[DFT (LDA)] NbMo₃S₇Se (P3m1, no. 156), pressurized to 2 GPa: N(E) within ~0.4 eV of EF = 0.198 states/eV per atom
[DFT-PBEsol] Al6PNAs4 (Pmm2): N(E) within ~0.4 eV of EF = 0.032 states/eV per atom
[DFT-PBEsol] IrCo (R-3m, no. 166), uniaxial [0001] strain of -2.4%: N(E) within ~0.4 eV of EF = 1.218 states/eV per atom, highest spin magnetic moment among all atomic sites = 1.567 μ_B, ΔE vs. the undeformed cell = 12.86 meV/atom, axial stress under uniaxial loading (tensile positive) = -13.28 GPa
[DFT-r2SCAN] Au2Ag2SnSb (Pmm2): N(E) within ~0.4 eV of EF = 0.332 states/eV per atom